compound	symmetry	case	functional	density of electronic states g(E) within roughly 0.4 eV on either side of the Fermi level [states/eV per atom]
CaNiGa4	Pmma	point defect Pt_Ni, 1 in 4	GGA-PBEsol	0.315